[PBEsol] Pd2Au3 (C2/m): average volume per atom = 16.0 Å^3/atom
[r²SCAN] LiZr4C4O (I4/mmm): crystal density = 5.79 g cm⁻³, E_coh = 6.91 eV atom⁻¹, electronic density of states at the Fermi level N(E_F) = 0.364 per eV per atom
[Boltzmann equation in r2SCAN] CsRbSnBrCl5 (Imm2), temperature: 300: average frequency-normalised phonon linewidth at 300 K (Boltzmann transport, r2SCAN) = 16.38 %
[r²SCAN] Sc2NbB5 (Cmcm), (111) surface plane: E_vac − E_F = 3.76 eV
[r2SCAN+rVV10] HfSe3 (P21/m), (001) surface plane: surface energy σ = 0.17 J/m2
[the Boltzmann equation for a metal (r2SCAN, scaled by Ziman's formula, with PBEsol's spin-orbit correction)] TaMo2 (Cmcm): phonon contribution to the resistivity at 77 K from Ziman's formula with the r2SCAN functional and any spin-orbit coupling (SOC) correction = 0.57 μΩ cm
[Eliashberg theory (on r2SCAN's linear response, with PBEsol's spin-orbit correction)] Th2InN (P4/nmm), spin-orbit: if heavy: isotropic Migdal–Eliashberg critical temperature = 0.1 K, superconducting transition temperature from anisotropic Eliashberg theory in r2SCAN, including any correction for spin-orbit coupling = 0.3 K, electron-phonon coupling strength = 0.37, ω_log (r2SCAN, with any SOC correction) = 14.3 meV, Sommerfeld coefficient γ (r2SCAN, SOC-corrected where applicable) = 6.35 mJ/(mol K²), London penetration depth λ_L in the clean limit = 94 nm
[HSE06] Cu2FeAlO4 (P-3m1) (remark: with a line 94% as strong at 341 cm⁻¹): HSE06 frequency of the strongest IR mode = 439 1/cm
[r²SCAN] V2Fe4GeSi (Pmmm): average volume per atom = 12.2 Å^3/atom
[PBEsol] Zr5CoSb3 (P63/mcm): crystal density = 8.11 g cm⁻³, E_hull (compound itself excluded from the hull) = 5 meV per atom, electronic density of states at the Fermi level N(E_F) = 0.87 per eV per atom
[r²SCAN] Cs2Cu7Nb3Te12 (Imm2): calculated direct band gap = 1.25 eV
[perturbation theory (r2SCAN)] wurtzite CdTe (P63mc), temperature: 900, bands: hse06, carriers: electrons, doping: 19: ε_∞ (AMSET input) = 7.3
[PBEsol] CaZr2MoIn2 (P4/mmm), (001) surface: E_vac − E_F = 2.55 eV
[r2SCAN+rVV10] CaGe2As2 (R-3m), (0001) surface plane: valence band maximum below the vacuum level = 4.05 eV
[r²SCAN] Zn2AlO2N (Cmc21): formation energy = -1.69 eV atom⁻¹
[r2SCANh] ordered Sn0.25Ge0.75S (R3): static k value = 14.6
[r²SCAN] AgInS2 (P212121): net spin moment = 0.00 μB per atom
[r²SCAN] CuAl2Si2As5 (P1), (01-2) surface plane: surface energy σ = 0.82 J/m2
[r2SCAN+DMFT at 600 K with no U on the anions] Nb2VO4 (Cm), double counting: following, bands: r2scan, kelvin: 600, wavelength: 633: paramagnetic band gap in the DMFT optical calculation = 1.4 eV, DMFT reflectance at 633 nm = 32 %, DMFT-calculated linear absorption coefficient for 633 nm light = 12.6 per μm, photon energy at which an insulator's DMFT absorption coefficient reaches 5 μm⁻¹ = 1.6 eV, fraction of incident solar energy absorbed by the 200 nm insulating layer in DMFT = 57 %
[AMSET without the carriers' screening of phonons (r2SCAN's bands fitted to HSE06's, with spin-orbit coupling)] ZnAs2 (P21/c): POP share of the total electron scattering rate at 600 K (pure crystal) = 90 %, thermoelectric power factor (PF) anisotropy ratio, best/worst axis, with electron doping optimised for the best axis (AMSET, T = 600 K) = 81.7, n-type PF_max at 600 K (AMSET, best axis) = 75.9 μW/(cm K²), electrical conductivity σ calculated with AMSET for 10¹⁹ cm⁻³ electron doping at 600 K = 300 S/cm, AMSET-calculated mobility at 600 K for an electron concentration of 10¹⁹ cm⁻³ = 187 cm²/(V s)
[r²SCAN] Be2GeO4 (Pnma): average volume per atom = 9.3 Å^3/atom
[Boltzmann equation in the hybrid HSE06] SrThV2O8 (I-4), temperature: 300: directionally averaged HSE06 κ_L at 300 K = 3.22 W/mK, smallest eigenvalue of κ_lat (HSE06, phonon BTE, T = 300 K) = 2.60 W/mK, κ_L,max/κ_L,min at 300 K (HSE06, BTE) = 1.36, mean relative phonon linewidth at 300 K (HSE06) = 2.2 %, off-diagonal share of the lattice thermal conductivity at 300 K in an HSE06 BTE calculation = 10.67 %
[r2SCAN+rVV10] AgTe2 (P-3m1), (01-11) surface: surface energy σ = 0.33 J/m2
[r2SCAN, from the Fermi surface] Ta2O3F3 (C2/c): mean plasma frequency = 3.23 eV